DFT results

Within r2SCAN, SrMgPt2Ga2 (P-3m1) is found to have a platinum electric field gradient (Vzz) of 14.7 ×10²¹ V/m² and an asymmetry parameter η of the Pt EFG tensor of 0.00.
Zr(C2O4)(OH)2 (C2/c) (at 300 K) was studied in r2SCAN, where its κL equals 6.1 W m-1 K-1, its lattice contribution to thermal conductivity in the isotopically pure limit equals 6.1 W m-1 K-1, its lattice thermal conductivity at a grain size of 100 nm equals 4.5 W m-1 K-1, its lattice heat diffusivity equals 2.7 mm²/s and its heat-capacity-weighted anharmonic linewidth (% of frequency) equals 1.8.